Simulation summary

Task: estimate the DFT-PBEsol result for MgPt [P4/mmm].
Answer: K_0 138 GPa

Q: What does r2SCAN+rVV10 give for cubic Rh3AgIn4 [No. 229]?
A: The K_0 is 156 GPa.

Q: What does r2SCAN+rVV10 give for tetragonal Hg2SiTe4 [No. 121]?
A: The K_0 is 29 GPa.

Q: What does r2SCAN+U give for hexagonal Mn2W3O8 [No. 186]?
A: The K_0 is 181 GPa.